- CsRbPdSe2 in C2/m, monoclinic, C2/m configuration, 36% heteroatomic pairs: r²SCANh (remark: doubtful: it includes the strain energy of another functional's geometry) E − E(C2/m order, 71% unlike pairs) -4.963 meV per atom